Computed values

crystal	symmetry	system	theory	ΔE_ads of undissociated H2O at the r²SCAN level [eV]
cubic Fe3Co4Ni16B6	F-43m, No. 216	(111)-oriented surface	r2SCAN	-0.84
Ru3Ir	P63/mmc	(0001) surface	r2SCAN	-0.55
Ti3Ir2Au2	I4/mmm	(001) surface	r2SCAN	-0.23
NdBi11SbOSe7	Cm	(001) surface	r2SCAN	-0.94
triclinic CrPt4Ga2	P-1, No. 2	(010)-oriented surface	r2SCAN	-0.55
monoclinic PbLa2Bi9O2Se7	Cm, No. 8	(001)-oriented surface	r2SCAN	-0.84
rhombohedral TaNb2AuC2S	R3m, No. 160	(0001)-oriented surface	r2SCAN	-0.27
monoclinic NbNi4IrCuTe2	C2/m, No. 12	(100)-oriented surface	r2SCAN	-0.40
orthorhombic NiCu44Ge5	Pmm2, No. 25	(001)-oriented surface	r2SCAN	-0.68
tetragonal Fe7Ni16B6	I4/mmm, No. 139	(101)-oriented surface	r2SCAN	-0.60
rhombohedral TiV2Au2C2	R-3m, No. 166	(0001)-oriented surface	r2SCAN	-0.24
monoclinic Ir4GaGe3	Pm, No. 6	(011)-oriented surface	r2SCAN	-0.61